First-principles data

Crystal & Space group & Case & Functional & Result & observed \\
\hline
ZnGa3Ge2Te2 & C2 & - & r²SCAN+rVV10 & ρ$_{calc}$ 5.43 g/cc; energy relative to competing phases 102 meV atom⁻¹; cohesive energy per atom 3.13 eV per atom; D(E$_F$) 0.38 per eV per atom & - \\
orthorhombic W$_2$Si$_3$O$_{12}$ & Cccm & - & GGA-PBEsol & computed direct band gap 3.13 eV & - \\
ε-Lu$_2$S$_3$ & - & - & r²SCAN+rVV10 & shear modulus of elasticity 34 GPa; elastic modulus (E) 90 GPa & - \\
trigonal Ru$_2$IrZnSi$_2$ & P$\bar{3}$m1 & - & r2SCAN meta-GGA & total magnetic moment per atom 0.0 μB/atom & - \\
3R-NbS$_2$ & - & - & rev-vdW-DF2 & computed bandgap 0.0 eV & NbS2 (phase not stated): band gap = 0 eV (a metal, no gap) \\
tetragonal Sm$_4$Si$_2$O$_7$Te$_3$ & I4$_1$/amd & - & r²SCANh & static k value 18 & - \\
hexagonal K$_2$CuZnSb$_2$ & P$\bar{6}$m2 & (11$\bar{2}$4) surface & r²SCAN+rVV10 & E$_{surf}$ 0.5 J m⁻² & - \\
tetragonal PrB$_4$ & P4/mbm & - & r²SCAN with the coupling to phonons & Sommerfeld constant γ from r2SCAN 1.29 mJ/(mol K²) & - \\